First-principles data

Crystal & System & Functional & Remark & Result \\
\hline
Ruddlesden-Popper Sr2TiO4 with 2 La for Sr and 2 Sc for Ti in 4 formula units & lowest arrangement found, stress-free, space group Pc, the ideal Ruddlesden-Popper cell's axes a ≤ b, single domain at 0 K and fixed strain & r2SCAN+rVV10 with PBEsol's Born charges and ε∞ & this method missed its lab check & b-axis large-signal dielectric constant κ for a ±1 MV/cm field swing 29.0; field-induced polarization at 1 MV/cm along the b axis, for the stiffer field polarity 2.47 μC cm⁻²; ESD at 1 MV/cm along b (stiffer bias polarity) 1.23 J/cm³; field-induced polarization at 1 MV/cm along b in the softer sense 2.49 μC cm⁻²; energy storage density at 1 MV/cm along b, in the softer direction 1.25 J/cm³ \\
rutile (100) TiO$_2$/SnO$_2$ SL & 5/1 periodicity in cation planes, lattice fixed at its zero-stress parameters, space group P2/m, directions as in ideal rutile, single domain at T = 0 K & LDA & the same calculation in r2SCAN+rVV10 missed its lab check; the rutile cell can't hold a distortion that may lower it; functionals disagree on whether it's polar; undoped rutile TiO2 comes out much too soft & cross-plane relative permittivity ε$_r$ between applied fields of ±1 MV/cm 55.5; out-of-plane ΔP at E = 1 MV/cm 4.82 μC cm⁻²; energy storage density at 1 MV/cm perpendicular to the layers 2.42 J/cm³ \\